Computed values

Formula, Space group, Case, Method, Result
Ti3NbC2, Imm2, -, PBE, density of electronic states g(E) within roughly 0.4 eV on either side of the Fermi level 0.624 states/eV per atom
TaSiC2, P3m1, "P_C defect (site 4 of 6), 1 in 18", PBE, density of electronic states g(E) within roughly 0.4 eV on either side of the Fermi level 0.358 states/eV per atom
SiC (silicon carbide), C2, -, vdW-DF-C09, density of electronic states g(E) within roughly 0.4 eV on either side of the Fermi level 0.190 states/eV per atom
SnPtSSe3, P3m1, "Sb_S defect, 1 in 4", LDA+SOC, density of electronic states g(E) within roughly 0.4 eV on either side of the Fermi level 0.260 states/eV per atom
BaPd2SbBi, Pmm2, "Au_Pd defect (site 1 of 4), 25% Au", PBEsol, density of electronic states g(E) within roughly 0.4 eV on either side of the Fermi level 0.464 states/eV per atom
SbO, Pm-3m, -, PBE, density of electronic states g(E) within roughly 0.4 eV on either side of the Fermi level 0.237 states/eV per atom
In3SbBi2, Pmm2, "In_i^0 defect, 24-atom cell", LDA, density of electronic states g(E) within roughly 0.4 eV on either side of the Fermi level 0.380 states/eV per atom
ZrTaCN, R3m, under +4.5% of biaxial strain in the (0001) plane, PBE, density of electronic states g(E) within roughly 0.4 eV on either side of the Fermi level 0.338 states/eV per atom
hcp cobalt, -, "Pd_Co defect, 1 in 36", PBEsol, density of electronic states g(E) within roughly 0.4 eV on either side of the Fermi level 0.951 states/eV per atom; spin polarization around the Fermi energy -51.83 %; total magnetization of the cell 56.7 Bohr magnetons; largest single-site spin moment (m_max) 1.695 Bohr magnetons
Zr2TiSe6, C2/m, "La_Zr defect, 1 in 6", r²SCAN+D3(BJ), density of electronic states g(E) within roughly 0.4 eV on either side of the Fermi level 0.246 states/eV per atom
Ba3Ac, P63/mmc, "v_Ac^0 defect, 24-atom cell", PBEsol, density of electronic states g(E) within roughly 0.4 eV on either side of the Fermi level 1.690 states/eV per atom
tetragonal WSi2, I4/mmm, "V substituting for W, under +2% of biaxial strain in the (001) plane, 1 in 9", PBE, density of electronic states g(E) within roughly 0.4 eV on either side of the Fermi level 0.185 states/eV per atom
Pt2Al3, P-3m1, "v_Al^0 defect (6-fold site), 30-atom cell", TPSS, density of electronic states g(E) within roughly 0.4 eV on either side of the Fermi level 0.226 states/eV per atom
Ti4AlSi3, I4/mmm, "Ta_Ti defect, 6.25% Ta", PBEsol, density of electronic states g(E) within roughly 0.4 eV on either side of the Fermi level 0.614 states/eV per atom
AlCu, R-3m, "Al_Cu^0 defect, 32-atom cell", PBE, density of electronic states g(E) within roughly 0.4 eV on either side of the Fermi level 0.319 states/eV per atom
Sb4Se3Te3, Cm, -, PBEsol, density of electronic states g(E) within roughly 0.4 eV on either side of the Fermi level 0.284 states/eV per atom
Sn2SiGe3, P3m1, "Sb_Sn defect (next to 4 Ge), 1 in 8", r2SCAN, density of electronic states g(E) within roughly 0.4 eV on either side of the Fermi level 0.143 states/eV per atom
Tl2VCS, P-6m2, -, r2SCAN, density of electronic states g(E) within roughly 0.4 eV on either side of the Fermi level 0.241 states/eV per atom; spin polarization around the Fermi energy 50.34 %; largest single-site spin moment (m_max) 1.047 Bohr magnetons
SiSn, P3m1, "Mg substituting for Si (site 1 of 6), 16.7% Mg", r2SCAN, density of electronic states g(E) within roughly 0.4 eV on either side of the Fermi level 0.199 states/eV per atom
TaWMo2Se8, Pmm2, "v_Se^0 defect (next to 2 Mo and 1 Ta), 24-atom cell", LDA, density of electronic states g(E) within roughly 0.4 eV on either side of the Fermi level 0.226 states/eV per atom
InAlPSb, R3m, -, PBE, density of electronic states g(E) within roughly 0.4 eV on either side of the Fermi level 0.099 states/eV per atom
HfN (hafnium nitride), P63/mmc, "v_Hf^0 defect, under -3% of biaxial strain in the (0001) plane, 36-atom cell", PBE, density of electronic states g(E) within roughly 0.4 eV on either side of the Fermi level 0.265 states/eV per atom
TiMoN2, Pmm2, "neutral Mo-on-Ti antisite, 32-atom cell", LDA, density of electronic states g(E) within roughly 0.4 eV on either side of the Fermi level 0.203 states/eV per atom
Mo3ReS8, Pmm2, -, PBE+rVV10L, density of electronic states g(E) within roughly 0.4 eV on either side of the Fermi level 0.240 states/eV per atom